Calculated properties

Within PET-OMat-S (machine-learned potential), CoGe$_2$Pd in Pmc2$_1$ (1 + 1 superlattice) is found to have a Debye temperature from elastic constants of 338.8 K.